Calculated properties

formula  symmetry  functional  result
PdBr2  Pnnm  r2SCAN  calculated energy band gap 0.9 eV
Zn$_3$Se$_6$O$_{13}$  C2/c, monoclinic  r2SCAN  heat of formation -0.9 eV atom⁻¹
KMnSb  Cmcm  HSE06  calculated energy band gap 1.6 eV
K$_2$PdCl$_4$  P4/mmm, tetragonal  HSE06  net magnetic moment μ 0.0 μB per atom